Computed values

Task: estimate the PET-MAD-S 1.6 (machine-learned potential) result for BaCuBi in P6_3/mmc, No. 194.
Answer: ΔEf -0.7 eV per atom

Q: What does DFT (PBEsol) give for Hf4Zr3Ti3Rh2 in R-3m (1 + 1 superlattice)?
A: The ΔEf is -0.3 eV per atom.